DFT results

## MgZnF$_4$(100) surface (space group P$\bar{4}$2$_1$m), 4.7 Å slab
HSE06@PBE results
calculated VBM–CBM gap: 7.09 eV

## La$_5$Sb$_3$ (space group P6$_3$/mcm), neutral La vacancy (V$_\text{La}$) (8-fold site), 32-site supercell, μ_Sb at the Sb-rich limit
PBE results
E$_f$: -0.28 eV